First-principles data

compound	symmetry	functional	electronic density of states near the Fermi level (within about 0.4 eV) [states/eV per atom]	spin polarization ratio near the Fermi energy [%]	maximum local spin moment [Bohr magnetons]
orthorhombic Ni2CoRuFe3	Amm2, #38	DFT-r2SCAN	0.789	-45.05	3.106